At the HSE06 hybrid DFT level, Be on B's site next to Be on B's site in h-BN (P63/mmc) (at the measured lattice, charge -1, spin 1/2, about C2 symmetry, nucleus: B with 3 N at 1.42 to 1.45 Å, 3.13 Å from the atom with the most spin) (remark: in a test radical the isotropic part was over 25% off the all-electron value) shows a principal ¹¹B hyperfine coupling constant of smallest magnitude of 0.06 MHz, a principal ¹¹B hyperfine coupling constant with the second-largest absolute value of -0.58 MHz, a largest-magnitude principal value of the ¹¹B hyperfine tensor of -1.74 MHz and a core-polarization contribution to the ¹¹B isotropic hyperfine coupling constant of -0.40 MHz.